Calculated properties

formula  system  functional  remark  shortest O–Hf bond length [Å]  max. O-Hf bond distance [Å]  d(O–Ta_ads) [Å]
clean monoclinic HfO$_2$(001) slab  surface O atom (bonded to 2 Hf, and to Ta of the adsorbate; 0.3 Å below the adsorbate-free surface's top heavy atom) beside intact adsorbed TaCl5, adsorbed at an areal density of 0.95/nm²  r²SCAN+rVV10  the surface is metastable, as it has a lower form; at best metastable, as a reacted form is lower  2.22  2.42  1.88